Calculated properties

Compound; Space group; System; Theory; Calculated band-gap energy [eV]; experiment
CaLiSeF; P4/nmm; -; hybrid DFT (HSE06); 4.01; -
rhombohedral Se; R-3; at 1.5 gigapascals; PBEsol+D3+SOC; 1.11; Se (rhombohedral (Se6 rings), R-3) at ambient pressure: band gap = 1.9 eV
PdCo2Fe4Mn; P4_2/mmc; -; hybrid DFT (HSE06); 0.00; -
TiW; P4/mmm; -; AM05; 0.00; -
Ge3SnC6; R3m; -; r2SCAN+rVV10; 0.00; -
HfAu2Se3; C2/m; -; hybrid DFT (HSE06); 1.15; -
TlLiZnS2; I-4m2; -; hybrid DFT (HSE06); 2.59; -
Zn3Cd2Se5; I-4m2; -; r2SCAN0; 2.83; -
AsS2; C2/m; -; M06-SX; 1.89; -
Mg2Cd2SSe3; P3m1; -; r2SCAN0; 3.28; -
BaCsP; F-43m; -; RS-DDH; 1.58; -
Nb3Al2Mo4; P-3m1; -3% uniaxial strain along [1-100]; DFT (r2SCAN); 0.00; -
HgSnSTe; P2/m; -; AM05; 0.00; -
PdCo; R-3m; -; DFT (LDA); 0.00; Pd0.5Co0.5 (alloy): band gap = 0 eV (metallic, no gap)
elpasolite LaLiCs2I6; -; -; hybrid DFT (HSE06); 4.14; -
Y4FeNi3; I4/mmm; -; r2SCAN+rVV10; 0.00; -
CdMg4Te5; P3m1; -; GW (G0W0@r2SCAN); 2.84; -
WO2; R3m; -; DD-r2SCANH; 1.71; -
Au2BaP4; Fddd; -; DFT-PBEsol; 0.19; -
Cd2Pb2SSe3; Cm; -; GW (G0W0@r2SCAN); 0.99; -
VSeS; Pm; -; HSE06+D3(BJ); 0.00; -
MgCo4Ga3; R-3m; -; DFT-PBEsol; 0.00; -
Zn10PtNi; Imm2; -; hybrid DFT (HSE06); 0.00; -
SnInCu; P4mm; -; WC; 0.00; -